Relaxed structures from a DFT study of a Ge vacancy near the interface of SiO2 on Ge(001)

They can include metastable forms and reference structures, such as a clean host or a free molecule. Learned potentials proposed many of the starting structures, and made any amorphous part.

A periodic cell (Ge95H4O71Si30, charge -2), relaxed in r2SCAN:
200
Lattice="11.3532 0 0 0 11.3532 0 -0.0758 -0.4005 28.642" pbc="T T T"
O 0.01 5.708 0.348
O 5.653 11.232 0.335
Ge 9.824 10.11 0.694
Ge 6.951 6.892 0.763
Ge 10.291 4.392 0.871
Ge 6.712 1.12 1.033
Ge 3.65 3.687 1.026
Ge 4.511 10.059 1.004
Ge 2.002 1.846 1.087
Ge 1.155 6.794 1.157
Ge 8.449 5.492 2.129
Ge 11.187 8.574 2.173
Ge 0.059 2.74 2.284
Ge 5.472 2.734 2.342
Ge 5.656 8.346 2.279
Ge 8.437 11.284 2.296
Ge 2.723 5.455 2.425
Ge 2.866 11.296 2.352
Ge 7.04 4.125 3.633
Ge 9.831 7.016 3.588
Ge 1.351 9.843 3.647
Ge 9.909 1.334 3.662
Ge 4.208 6.938 3.692
Ge 7.091 9.769 3.712
Ge 4.235 1.272 3.864
Ge 1.335 4.103 3.874
Ge 8.463 2.725 5.081
Ge 5.651 5.54 5.104
Ge 11.239 5.605 5.106
Ge 2.764 8.386 5.069
Ge 8.481 8.357 5.129
Ge 11.307 11.246 5.102
Ge 2.782 2.682 5.241
Ge 5.675 11.178 5.165
Ge 7.086 1.281 6.542
Ge 9.854 4.156 6.521
Ge 1.357 6.974 6.527
Ge 7.042 6.958 6.544
Ge 4.189 9.779 6.524
Ge 9.905 9.795 6.529
Ge 1.338 1.266 6.596
Ge 4.242 4.128 6.566
Ge 2.795 5.55 7.949
Ge 5.611 8.374 7.941
Ge 5.646 2.682 7.972
Ge 11.268 2.725 7.956
Ge 8.451 5.537 7.962
Ge 11.316 8.385 7.968
Ge 2.776 11.187 7.964
Ge 8.485 11.209 7.956
Ge 4.204 1.247 9.38
Ge 9.876 1.281 9.383
Ge 1.39 4.1 9.37
Ge 7.067 4.105 9.387
Ge 9.878 6.949 9.375
Ge 4.209 6.974 9.375
Ge 1.376 9.785 9.405
Ge 7.024 9.803 9.365
Ge 11.317 -0.116 10.786
Ge 2.777 2.642 10.812
Ge 8.437 2.652 10.824
Ge 11.321 5.519 10.772
Ge 5.651 5.552 10.751
Ge 2.827 8.4 10.819
Ge 8.447 8.387 10.773
Ge 5.58 11.166 10.829
Ge 4.267 4.097 12.127
Ge 9.938 4.041 12.18
Ge 1.382 6.967 12.166
Ge 7.014 6.994 12.208
Ge 9.842 9.849 12.166
Ge 1.422 1.162 12.291
Ge 6.996 1.22 12.261
Ge 4.169 9.809 12.348
Ge 2.815 5.471 13.505
Ge 8.546 5.551 13.47
Ge -0.035 8.452 13.514
Ge -0.011 2.612 13.659
Ge 5.636 2.732 13.67
Ge 5.657 8.412 13.736
Ge 8.351 11.11 13.682
Ge 2.962 0.02 13.903
Ge 9.983 6.913 14.841
Ge 7.193 4.181 14.918
Ge 9.848 1.176 15.045
Ge 1.621 3.904 15
Ge 4.156 6.881 15.006
Ge 1.411 9.741 15.06
Ge 6.798 9.991 15.293
Ge 3.85 2.439 15.446
Ge 0.536 5.942 16.115
Ge 8.572 8.451 16.158
Ge 8.608 2.815 16.344
Ge 5.465 5.225 16.276
Ge 2.263 7.767 16.263
Ge 10.964 10.78 16.421
O 4.445 3.797 16.584
O 9.899 9.427 16.825
H 9.518 3.663 17.245
O 7.474 1.957 17.43
Ge 4.017 0.965 17.507
O 8.045 7.533 17.602
O 11.062 5.806 17.704
H 2.551 8.026 17.743
O 6.033 5.794 17.885
O 5.551 8.352 17.974
O 3.987 10.561 17.999
O 11.176 -0.058 18.128
O 2.573 1.891 18.115
Si 6.667 7.213 18.362
O 5.221 1.409 18.707
Si 6.712 1.987 18.834
O 1.417 4.287 18.856
Si 4.944 9.568 18.862
Si 0.319 5.445 19.147
Si 2.473 3.094 19.182
O 8.884 10.38 19.347
O 3.861 3.888 19.42
O 6.526 3.442 19.507
Si 10.476 10.695 19.454
O 6.232 10.245 19.556
O 0.885 6.825 19.832
O 7.501 1.124 19.949
O 11.106 9.263 19.886
O 7.004 7.217 19.985
O 4.116 8.842 20.048
O 10.503 4.867 20.096
Si 7.573 10.883 20.133
Si 5.196 3.893 20.297
O 10.704 0.49 20.594
O 2.002 2.36 20.55
Si 0.536 8.148 20.712
O 5.508 5.364 20.826
O 9.417 2.774 21.231
O 8.163 5.169 21.244
Si 6.86 6.132 21.189
Si 9.571 4.389 21.31
O 1.862 8.879 21.298
Si 3.403 8.414 21.404
O 3.353 6.8 21.587
O 4.908 3.03 21.652
O 7.707 10.575 21.722
Si 10.332 1.534 21.762
O 1.725 4.572 21.888
Si 1.651 2.923 22.007
O 11.089 7.645 22.049
O 0.281 2.215 22.449
Si 2.662 5.727 22.578
O 10.318 4.703 22.724
O 6.578 6.684 22.71
O 4.143 9.117 22.666
O 9.585 0.68 22.922
Si 8.109 0.052 23.051
O 2.771 2.531 23.103
Si 4.182 3.334 23.066
O 7.118 1.305 23.315
O 3.851 4.907 23.329
Si 0.337 7.449 23.545
O 4.801 0.191 23.612
O 1.719 6.591 23.569
Si 4.332 10.043 23.973
O 8.302 5.39 24.145
Si 5.796 1.301 24.232
O 5.131 2.767 24.221
Si 9.894 5.229 24.183
Si 7.077 6.419 24.236
O 0.615 8.905 24.186
O 7.962 10.389 24.299
O 10.615 6.651 24.447
O 2.904 10.203 24.699
O 7.581 7.844 24.783
O 5.507 9.436 24.927
Si 7.11 9.335 25.175
Si 1.587 9.512 25.312
O 10.233 4.208 25.397
O 6.12 5.75 25.392
O 6.16 1.001 25.789
O 8.338 2.466 26.04
O 0.74 10.573 26.205
O 2.116 8.3 26.251
Si 9.224 3.723 26.572
H 9.672 8.098 26.621
Si 6.927 2.06 26.748
O 7.552 9.51 26.734
O 6.041 3.433 26.833
Si 6.536 4.984 26.786
O 8.169 4.928 26.927
Si 8.647 8.612 27.554
Si 2.424 8.366 27.833
Si 0.779 10.86 27.806
O 9.978 3.263 27.914
O 1.657 0.84 28.055
O 5.921 5.718 28.101
O 3.929 8.864 28.131
O 7.263 1.469 28.198
H 3.912 3.636 28.227
O 7.978 7.422 28.389
O 2.118 6.927 28.46
O 1.436 9.508 28.474
O 10.723 -0.318 28.572

A periodic cell (Ge95H4O71Si30, charge -3, net moment 1 μB), relaxed in r2SCAN:
200
Lattice="11.3532 0 0 0 11.3532 0 -0.0758 -0.4005 28.642" pbc="T T T"
O 5.631 11.213 0.342
O 11.329 5.691 0.352
Ge 9.809 10.094 0.696
Ge 6.922 6.865 0.785
Ge 10.266 4.375 0.899
Ge 6.688 1.108 1.034
Ge 3.622 3.683 1.036
Ge 4.499 10.046 1.046
Ge 1.976 1.84 1.102
Ge 1.125 6.782 1.153
Ge 8.418 5.472 2.149
Ge 11.164 8.563 2.18
Ge 0.036 2.732 2.309
Ge 5.45 2.727 2.341
Ge 5.64 8.333 2.31
Ge 8.416 11.277 2.297
Ge 2.696 5.455 2.434
Ge 2.84 11.289 2.364
Ge 9.797 7.013 3.597
Ge 9.877 1.33 3.681
Ge 7.005 4.113 3.652
Ge 4.175 6.936 3.715
Ge 1.321 9.84 3.657
Ge 7.07 9.77 3.732
Ge 4.21 1.271 3.868
Ge 1.306 4.107 3.892
Ge 8.423 2.717 5.102
Ge 5.614 5.528 5.118
Ge 11.201 5.609 5.119
Ge 2.725 8.387 5.086
Ge 8.455 8.356 5.144
Ge 11.277 11.24 5.115
Ge 2.759 2.681 5.245
Ge 5.641 11.18 5.181
Ge 9.807 4.166 6.537
Ge 1.311 6.982 6.547
Ge 4.146 9.784 6.543
Ge 9.871 9.797 6.546
Ge 1.312 1.271 6.601
Ge 7.043 1.281 6.568
Ge 4.201 4.123 6.585
Ge 7.006 6.955 6.551
Ge 11.235 2.733 7.948
Ge 5.566 8.363 7.944
Ge 5.603 2.685 8.001
Ge 2.744 5.548 7.954
Ge 8.405 5.546 7.992
Ge 11.267 8.391 7.995
Ge 2.737 11.198 7.992
Ge 8.449 11.207 7.97
Ge 4.168 1.252 9.42
Ge 9.841 1.305 9.374
Ge 1.328 4.114 9.381
Ge 7.012 4.122 9.421
Ge 4.16 6.961 9.377
Ge 9.835 6.957 9.421
Ge 1.316 9.801 9.431
Ge 6.985 9.785 9.361
Ge 11.26 -0.073 10.809
Ge 2.723 2.679 10.814
Ge 8.415 2.671 10.814
Ge 5.558 5.535 10.797
Ge 11.267 5.521 10.822
Ge 2.77 8.383 10.799
Ge 8.38 8.385 10.815
Ge 5.581 11.152 10.831
Ge 6.925 1.318 12.229
Ge 4.213 4.06 12.205
Ge 9.86 4.061 12.241
Ge 1.352 6.969 12.202
Ge 9.774 9.881 12.186
Ge 1.388 1.204 12.299
Ge 6.958 6.958 12.254
Ge 4.085 9.814 12.296
Ge 11.274 8.495 13.503
Ge 2.774 5.476 13.569
Ge 8.375 5.466 13.597
Ge 8.349 -0.07 13.669
Ge 5.31 2.437 13.731
Ge 11.307 2.65 13.688
Ge 5.471 8.325 13.707
Ge 3.031 0.103 13.842
Ge 9.888 6.962 14.78
Ge 6.927 3.957 14.908
Ge 1.444 9.786 14.976
Ge 9.848 1.249 15.145
Ge 1.491 4.02 15.099
Ge 6.841 9.862 15.08
Ge 4.139 6.79 15.174
Ge 0.402 6.081 16.135
Ge 8.627 8.494 16.214
O 4.178 1.165 16.341
Ge 2.209 7.825 16.273
Ge 3.576 2.869 16.36
Ge 8.707 3.046 16.354
Ge 11.053 10.832 16.406
H 9.776 4.13 16.518
Ge 5.377 4.999 16.487
Ge 5.403 -0.037 16.621
O 9.889 9.561 16.825
O 6.674 0.871 17.476
O 10.887 6.062 17.734
O 8.211 7.673 17.733
O 2.554 2.486 17.824
O 6.522 5.571 17.824
H 2.441 8.17 17.75
O 4.586 10.341 17.891
O 0.014 -0.076 18.135
O 8.334 2.735 18.104
O 5.645 7.95 18.239
Si 6.947 6.995 18.447
Si 7.048 1.925 18.631
O 1.149 4.445 18.884
O 5.839 2.946 19.002
Si 5.203 9.32 18.957
Si 2.287 3.35 19.121
Si 0.106 5.627 19.161
O 8.998 10.648 19.293
Si 10.605 10.749 19.448
O 3.612 4.182 19.538
O 6.49 9.948 19.692
O 0.839 6.888 19.886
O 11.064 9.27 19.926
O 7.303 1.114 20.019
Si 5.054 3.788 20.111
O 10.305 5.068 20.144
O 7.356 6.954 20.059
O 4.127 8.929 20.087
Si 7.675 10.902 20.163
O 1.895 2.412 20.399
O 5.648 5.197 20.555
O 10.926 0.425 20.671
Si 0.518 8.196 20.772
O 9.626 2.675 21.157
Si 6.936 5.881 21.192
Si 9.597 4.281 21.344
O 1.876 8.887 21.337
O 8.066 4.754 21.409
Si 3.418 8.414 21.411
O 4.942 2.958 21.504
O 3.405 6.789 21.512
O 7.921 10.588 21.735
Si 10.495 1.467 21.806
Si 1.704 2.904 21.924
O 1.736 4.554 21.867
O 11.09 7.673 22.11
O 0.41 2.171 22.515
Si 2.712 5.707 22.499
O 6.532 6.445 22.677
O 4.157 9.07 22.7
O 10.346 4.611 22.755
Si 4.264 3.299 22.932
O 9.714 0.68 22.993
O 2.873 2.476 22.951
Si 8.238 0.044 23.089
O 3.924 4.869 23.193
O 7.218 1.278 23.309
O 4.865 0.177 23.54
O 1.802 6.585 23.513
Si 0.405 7.421 23.566
Si 4.362 10.052 23.962
O 5.223 2.763 24.092
Si 5.86 1.285 24.171
Si 9.952 5.177 24.21
O 8.371 5.405 24.178
Si 7.086 6.354 24.205
O 0.677 8.874 24.212
O 8.031 10.377 24.327
O 10.73 6.57 24.472
O 7.541 7.836 24.626
O 2.936 10.249 24.688
O 5.534 9.469 24.929
Si 7.135 9.306 25.141
Si 1.642 9.524 25.32
O 10.254 4.159 25.434
O 6.146 5.726 25.391
O 6.153 1 25.742
O 8.335 2.44 26.042
O 2.197 8.32 26.249
O 0.769 10.572 26.197
Si 9.225 3.685 26.598
H 9.675 8.011 26.644
Si 6.912 2.039 26.732
O 7.56 9.407 26.705
O 6.029 3.415 26.809
Si 6.54 4.961 26.793
O 8.171 4.894 26.941
Si 8.653 8.552 27.571
Si 2.429 8.35 27.847
Si 0.775 10.85 27.804
O 9.957 3.22 27.946
O 1.634 0.839 28.062
O 5.912 5.699 28.093
O 7.225 1.432 28.174
H 3.874 3.631 28.232
O 3.932 8.81 28.188
O 2.057 6.907 28.424
O 7.975 7.38 28.421
O 10.701 -0.349 28.536
O 1.438 9.501 28.466

A periodic cell (Ge95H4O71Si30, charge -4), relaxed in r2SCAN:
200
Lattice="11.3532 0 0 0 11.3532 0 -0.0758 -0.4005 28.642" pbc="T T T"
O 5.621 11.221 0.349
O 11.338 5.682 0.355
Ge 9.793 10.083 0.697
Ge 6.893 6.835 0.767
Ge 10.255 4.375 0.888
Ge 6.679 1.107 1.061
Ge 1.973 1.835 1.109
Ge 3.622 3.679 1.057
Ge 4.497 10.045 1.054
Ge 1.119 6.776 1.177
Ge 8.41 5.476 2.14
Ge 11.153 8.565 2.187
Ge 0.033 2.739 2.309
Ge 5.658 8.331 2.3
Ge 8.422 11.274 2.3
Ge 5.451 2.728 2.367
Ge 2.847 11.291 2.385
Ge 2.699 5.454 2.457
Ge 9.793 7.008 3.602
Ge 9.884 1.332 3.686
Ge 7.016 4.115 3.664
Ge 4.19 6.943 3.722
Ge 1.324 9.835 3.67
Ge 7.08 9.764 3.737
Ge 4.217 1.271 3.898
Ge 1.305 4.102 3.91
Ge 8.445 2.727 5.116
Ge 5.635 5.543 5.131
Ge 11.221 5.618 5.133
Ge 2.747 8.397 5.102
Ge 11.296 11.252 5.124
Ge 8.469 8.361 5.152
Ge 5.661 11.183 5.197
Ge 2.77 2.691 5.26
Ge 1.334 1.278 6.619
Ge 7.064 1.292 6.584
Ge 4.217 4.14 6.598
Ge 9.833 4.173 6.554
Ge 1.336 6.989 6.566
Ge 7.03 6.965 6.573
Ge 4.174 9.79 6.566
Ge 9.89 9.809 6.555
Ge 5.634 2.71 8.003
Ge 11.262 2.748 7.966
Ge 2.778 5.572 7.984
Ge 8.437 5.559 8.007
Ge 5.598 8.373 7.975
Ge 11.304 8.414 8.004
Ge 2.771 11.213 8.005
Ge 8.48 11.225 7.988
Ge 4.202 1.28 9.423
Ge 9.876 1.32 9.399
Ge 1.361 4.13 9.4
Ge 7.04 4.135 9.435
Ge 4.198 6.972 9.425
Ge 9.872 6.978 9.424
Ge 1.359 9.821 9.448
Ge 7.017 9.808 9.384
Ge 5.621 -0.15 10.843
Ge 11.313 -0.05 10.827
Ge 2.766 2.702 10.835
Ge 8.439 2.683 10.831
Ge 5.597 5.528 10.842
Ge 11.309 5.555 10.833
Ge 2.82 8.423 10.835
Ge 8.428 8.405 10.822
Ge 9.886 4.094 12.226
Ge 1.409 6.99 12.22
Ge 9.834 9.896 12.185
Ge 1.433 1.242 12.332
Ge 6.981 1.319 12.279
Ge 4.255 4.041 12.268
Ge 6.995 6.985 12.252
Ge 4.148 9.87 12.322
Ge -0.031 8.523 13.518
Ge 2.823 5.504 13.604
Ge 8.422 5.498 13.596
Ge 8.376 -0.116 13.697
Ge -0.007 2.708 13.686
Ge 5.607 8.441 13.7
Ge 5.329 2.389 13.817
Ge 3.078 0.135 13.901
Ge 9.922 7.003 14.796
Ge 6.976 3.965 14.895
Ge 1.463 9.84 15.023
Ge 9.876 1.281 15.101
Ge 1.478 4.078 15.124
Ge 4.18 6.966 15.085
Ge 6.848 9.97 15.208
Ge 0.432 6.124 16.131
Ge 8.654 8.558 16.195
Ge 3.477 2.805 16.307
Ge 8.729 3.036 16.34
Ge 5.538 5.313 16.327
Ge 2.233 7.867 16.287
Ge 11.07 10.918 16.434
Ge 4.959 0.135 16.561
H 9.78 4.122 16.588
O 9.943 9.606 16.79
O 4.226 4.323 17.005
O 6.305 1.034 17.425
O 10.908 6.051 17.724
O 6.567 5.726 17.759
O 8.291 7.775 17.756
H 2.505 8.157 17.767
O 2.588 2.336 17.861
O 8.325 2.586 18.036
O 4.428 10.426 17.989
O 5.693 8.102 18.127
O 11.3 -0.013 18.189
Si 6.978 7.143 18.411
Si 6.955 1.931 18.572
O 1.335 4.536 18.745
Si 5.134 9.373 18.949
O 5.942 3.088 19.062
Si 2.272 3.276 19.097
Si 0.179 5.585 19.119
O 8.934 10.584 19.314
Si 10.54 10.741 19.473
O 3.562 3.902 19.842
O 6.39 9.971 19.764
O 7.236 1.097 19.941
O 0.816 6.865 19.899
O 11.065 9.265 19.903
O 7.314 7.07 20.035
O 10.42 4.895 20.074
O 4.117 8.778 20.059
Si 5.11 3.81 20.195
Si 7.61 10.907 20.167
O 1.54 2.427 20.29
O 5.588 5.311 20.476
O 10.812 0.369 20.748
Si 0.497 8.186 20.764
Si 6.906 5.944 21.119
O 9.54 2.646 21.207
Si 9.58 4.263 21.282
O 8.079 4.84 21.257
O 1.864 8.856 21.335
Si 3.395 8.337 21.399
O 3.334 6.716 21.539
O 5.242 3.08 21.652
O 7.869 10.657 21.749
Si 1.608 2.876 21.834
Si 10.428 1.452 21.863
O 1.629 4.521 21.885
O 11.052 7.681 22.101
Si 2.622 5.648 22.521
O 0.37 2.139 22.552
O 2.92 2.387 22.634
O 6.512 6.447 22.633
O 10.301 4.628 22.7
O 4.153 8.995 22.679
Si 4.253 3.259 22.913
Si 8.163 0.073 23.127
O 9.644 0.704 23.075
O 3.81 4.793 23.234
O 7.138 1.302 23.378
O 1.722 6.544 23.532
O 4.857 0.084 23.564
Si 0.337 7.4 23.565
Si 4.341 9.959 23.957
O 8.306 5.337 24.122
Si 5.773 1.236 24.232
O 5.016 2.655 24.186
Si 9.892 5.148 24.165
Si 7.053 6.328 24.162
O 0.617 8.836 24.241
O 7.947 10.364 24.329
O 10.635 6.556 24.447
O 7.544 7.796 24.604
O 2.905 10.168 24.658
O 5.492 9.363 24.941
Si 7.102 9.251 25.14
O 6.104 5.706 25.344
Si 1.611 9.48 25.326
O 10.206 4.122 25.38
O 6.103 0.961 25.799
O 8.304 2.407 26.051
O 0.773 10.561 26.196
O 2.167 8.288 26.268
Si 9.194 3.668 26.57
H 9.675 8.002 26.65
O 7.536 9.353 26.7
Si 6.88 2.024 26.751
O 6.003 3.406 26.788
Si 6.508 4.953 26.753
O 8.14 4.884 26.887
Si 8.641 8.519 27.577
Si 0.763 10.84 27.804
O 9.948 3.243 27.919
Si 2.419 8.344 27.864
O 5.885 5.71 28.041
O 1.624 0.825 28.069
O 7.203 1.456 28.205
O 3.919 8.827 28.185
H 3.883 3.634 28.257
O 7.977 7.329 28.408
O 10.676 -0.363 28.506
O 2.069 6.904 28.458
O 1.42 9.493 28.473

A periodic cell (Ge95H4O71Si30, charge -4), relaxed in r2SCAN:
200
Lattice="11.3532 0 0 0 11.3532 0 -0.0758 -0.4005 28.642" pbc="T T T"
O 5.62 11.184 0.35
O 11.329 5.654 0.361
Ge 9.801 10.055 0.684
Ge 6.869 6.803 0.774
Ge 10.246 4.343 0.882
Ge 6.671 1.08 1.055
Ge 1.969 1.804 1.111
Ge 3.62 3.643 1.058
Ge 4.493 10.01 1.055
Ge 1.119 6.747 1.17
Ge 8.399 5.438 2.137
Ge 11.154 8.531 2.187
Ge 0.025 2.706 2.302
Ge 5.643 8.296 2.309
Ge 8.418 11.242 2.291
Ge 5.443 2.693 2.371
Ge 2.695 5.421 2.448
Ge 2.84 11.256 2.381
Ge 9.784 6.971 3.596
Ge 9.879 1.294 3.68
Ge 7.014 4.075 3.665
Ge 4.18 6.904 3.723
Ge 7.074 9.73 3.73
Ge 1.322 9.8 3.669
Ge 4.209 1.232 3.896
Ge 1.297 4.069 3.897
Ge 8.443 2.687 5.114
Ge 5.63 5.505 5.129
Ge 11.217 5.59 5.12
Ge 8.467 8.329 5.147
Ge 2.744 8.359 5.102
Ge 11.291 11.216 5.123
Ge 5.664 11.148 5.186
Ge 2.76 2.657 5.255
Ge 9.831 4.139 6.543
Ge 1.326 1.244 6.618
Ge 7.064 1.243 6.577
Ge 4.213 4.098 6.592
Ge 1.332 6.947 6.559
Ge 7.026 6.928 6.565
Ge 4.174 9.751 6.558
Ge 9.888 9.768 6.552
Ge 5.628 2.656 7.987
Ge 11.26 2.717 7.965
Ge 2.775 5.529 7.978
Ge 8.428 5.516 7.999
Ge 5.595 8.334 7.971
Ge 11.303 8.373 7.996
Ge 2.769 11.173 8
Ge 8.48 11.184 7.987
Ge 4.199 1.234 9.422
Ge 9.873 1.284 9.394
Ge 1.364 4.091 9.403
Ge 7.034 4.073 9.416
Ge 4.192 6.927 9.416
Ge 9.873 6.933 9.409
Ge 1.353 9.779 9.44
Ge 7.016 9.764 9.383
Ge 11.316 -0.084 10.818
Ge 2.76 2.649 10.836
Ge 8.435 2.642 10.83
Ge 5.583 5.451 10.81
Ge 11.302 5.513 10.829
Ge 2.814 8.38 10.827
Ge 8.43 8.355 10.811
Ge 5.621 11.158 10.845
Ge 9.894 4.04 12.229
Ge 7.011 6.881 12.2
Ge 1.393 6.955 12.214
Ge 9.83 9.859 12.172
Ge 1.439 1.179 12.34
Ge 6.958 1.297 12.283
Ge 4.242 3.99 12.271
Ge 4.145 9.818 12.319
Ge -0.032 8.497 13.512
Ge 2.79 5.439 13.586
Ge 8.431 5.445 13.593
Ge 5.572 8.279 13.602
Ge 8.398 -0.13 13.661
Ge 0.005 2.664 13.678
Ge 3.102 0.096 13.915
Ge 5.312 2.346 13.855
Ge 9.931 6.96 14.785
Ge 6.984 3.937 14.921
Ge 6.907 9.738 15.026
Ge 1.466 9.812 15.019
Ge 9.885 1.236 15.093
Ge 1.505 3.999 15.145
Ge 4.152 6.879 15.059
O 5.48 10.548 15.727
Ge 0.447 6.071 16.102
Ge 8.697 8.484 16.229
Ge 3.497 2.639 16.32
Ge 8.757 2.995 16.343
Ge 5.5 5.252 16.343
Ge 2.239 7.831 16.262
Ge 11.066 10.88 16.447
H 9.821 4.076 16.552
O 9.938 9.574 16.842
O 4.278 4.161 17.013
Ge 4.827 0.113 17.145
O 6.45 0.877 17.602
O 10.925 6.049 17.702
H 2.575 8.154 17.727
O 2.486 2.33 17.849
O 6.389 5.812 17.812
O 8.282 7.697 17.767
O 8.409 2.564 18.059
O 5.733 8.31 18.08
O 11.271 -0.006 18.194
Si 6.897 7.219 18.412
Si 7.07 1.903 18.66
O 1.417 4.624 18.751
Si 5.138 9.586 18.901
O 6.025 3.065 19.068
Si 2.275 3.302 19.076
Si 0.219 5.632 19.101
O 8.909 10.564 19.344
Si 10.513 10.771 19.491
O 3.614 3.84 19.803
O 0.828 6.936 19.861
O 4.054 8.918 19.949
O 11.053 9.312 19.946
O 6.338 10.079 19.893
O 7.192 7.155 20.042
O 7.368 1.157 20.079
O 10.482 4.926 20.069
Si 5.154 3.769 20.186
O 1.518 2.492 20.282
Si 7.633 10.933 20.255
O 5.606 5.267 20.508
O 10.772 0.433 20.742
Si 0.505 8.223 20.769
Si 6.892 5.988 21.116
O 9.533 2.72 21.217
O 8.134 4.96 21.225
Si 9.612 4.333 21.273
Si 3.413 8.421 21.322
O 1.868 8.903 21.335
O 3.378 6.793 21.464
O 5.259 3.024 21.637
Si 1.609 2.948 21.821
O 1.668 4.593 21.846
O 7.927 10.636 21.824
Si 10.421 1.522 21.864
O 11.079 7.675 22.1
O 0.37 2.211 22.54
Si 2.685 5.714 22.458
O 2.911 2.45 22.632
O 6.511 6.472 22.637
O 4.195 9.069 22.596
O 10.336 4.678 22.694
Si 4.271 3.286 22.886
O 9.659 0.781 23.097
Si 8.199 0.105 23.178
O 3.877 4.845 23.15
O 7.143 1.313 23.396
O 4.836 0.137 23.55
O 1.801 6.599 23.495
Si 0.388 7.406 23.556
Si 4.362 9.99 23.908
O 8.344 5.388 24.115
Si 5.764 1.27 24.227
O 5.022 2.699 24.176
Si 9.927 5.17 24.166
Si 7.079 6.363 24.153
O 0.634 8.849 24.23
O 8.007 10.415 24.404
O 10.718 6.548 24.466
O 7.574 7.833 24.581
O 2.932 10.147 24.634
O 5.525 9.4 24.882
Si 7.125 9.277 25.14
O 6.131 5.732 25.33
Si 1.638 9.475 25.314
O 10.206 4.119 25.37
O 6.076 0.983 25.797
O 8.292 2.41 26.048
O 0.801 10.552 26.19
O 2.183 8.276 26.255
Si 9.192 3.667 26.56
H 9.626 7.943 26.643
Si 6.866 2.035 26.749
Si 6.516 4.968 26.736
O 7.506 9.322 26.718
O 6.002 3.425 26.78
O 8.148 4.891 26.884
Si 8.622 8.492 27.584
Si 0.776 10.818 27.799
O 9.945 3.228 27.905
Si 2.421 8.315 27.854
O 5.88 5.73 28.013
O 1.634 0.803 28.067
O 7.176 1.458 28.204
O 3.922 8.784 28.189
H 3.889 3.59 28.257
O 2.054 6.874 28.439
O 10.69 -0.389 28.507
O 7.976 7.34 28.48
O 1.428 9.466 28.466
